DFT results

Within rev-vdW-DF2, orthorhombic ordered GeTe0.5Se0.5 (Pmc2_1) (-1.2% uniaxial strain along [100]) is found to have an a of 4.032 Å, a lattice parameter b of 4.470 Å, a lattice parameter c of 11.54 Å, a calculated density of 5.617 g/cm3, a mean NN distance of 2.634 Å and a distance from tellurium to the closest atom in its first coordination shell of 2.783 Å.
cubic SrTiO3 (Pm-3m) (at 6 GPa) was studied in GGA-PBEsol, where its a equals 3.857 Å, its calculated density equals 5.311 g/cm3, its mean NN distance equals 2.088 Å, its distance from titanium to the closest atom in its first coordination shell equals 1.928 Å, its longest Ti–X distance (X = first-shell neighbor) equals 1.928 Å and its volumetric change equals -2.986 %. Experiment gives SrTiO3 (Pm-3m) at ambient pressure a = 3.91 Å (single crystal, substrate, X-ray diffraction). Experiment gives SrTiO3 (isometric, Pm-3m) at ambient pressure a density of 5.13 g/cm³ (single crystal).
Mg2ZnO3 (P-3m1) (-1% biaxial strain in the (0001) plane) was studied in LDA, where its a equals 2.933 Å, its lattice parameter c equals 7.263 Å, its calculated density equals 4.970 g/cm3, its mean NN distance equals 2.072 Å, its distance from oxygen to the closest atom in its first coordination shell equals 2.062 Å and its longest O–X distance (X = first-shell neighbor) equals 2.105 Å.
BaAl2HfO6 (P4/mmm) was studied in r²SCAN, where its a equals 3.741 Å, its lattice parameter c equals 7.449 Å, its calculated density equals 7.420 g/cm3, its mean NN distance equals 1.993 Å, its distance from barium to the closest atom in its first coordination shell equals 2.645 Å and its longest Ba–X distance (X = first-shell neighbor) equals 2.852 Å.
Within r²SCAN, monoclinic Ag2Au3Sn (C2/m) (-0.5% biaxial strain in the (001) plane) is found to have an a of 8.954 Å, a lattice parameter b of 4.923 Å, a lattice parameter c of 5.783 Å, a calculated density of 13.90 g/cm3, a mean NN distance of 2.862 Å and a distance from silver to the closest atom in its first coordination shell of 2.858 Å.
monoclinic B4Fe3Mn (Pm) was studied in GGA-PBE, where its a equals 4.032 Å, its lattice parameter b equals 2.956 Å, its lattice parameter c equals 5.410 Å, its calculated density equals 6.844 g/cm3, its mean NN distance equals 1.968 Å and its conventional unit cell angle β equals 90.07 degrees.
Within GGA-PBEsol, CdGeAs4N2 (P-6m2) is found to have an a of 2.953 Å, a lattice parameter c of 17.48 Å, a calculated density of 6.451 g/cm3 and a mean NN distance of 2.461 Å.
HfMo5N6 (P-31m) was studied in GGA-PBE, where its a equals 5.011 Å, its lattice parameter c equals 5.724 Å, its calculated density equals 9.903 g/cm3 and its mean NN distance equals 2.190 Å.
orthorhombic FeRhSc (Imma) (-3% biaxial strain in the (001) plane) was studied in GGA-PBE, where its a equals 4.678 Å, its lattice parameter b equals 5.224 Å, its lattice parameter c equals 7.376 Å, its calculated density equals 7.506 g/cm3, its mean NN distance equals 2.568 Å and its distance from iron to the closest atom in its first coordination shell equals 2.339 Å.
Within GGA-PBEsol, monoclinic PdPtSi2 (P2_1/m) is found to have an a of 5.543 Å, a lattice parameter b of 3.555 Å, a lattice parameter c of 5.978 Å, a calculated density of 10.08 g/cm3, a mean NN distance of 2.425 Å and a conventional unit cell angle β of 90.12 degrees.
Within rev-vdW-DF2, orthorhombic ordered Sn0.5Ge0.5O (Cmc2_1) is found to have an a of 4.702 Å, a lattice parameter b of 4.903 Å, a lattice parameter c of 11.45 Å, a calculated density of 5.618 g/cm3 and a mean NN distance of 1.985 Å.
Within GGA-PBE, orthorhombic Co10Ga3Pr (Fmm2) is found to have an a of 11.25 Å, a lattice parameter b of 11.33 Å and a lattice parameter c of 11.60 Å.